At the mBJ level, Ga2AlBAs4 (Pm) shows a hole mass (harmonic mean over directions) of 0.244 m_e.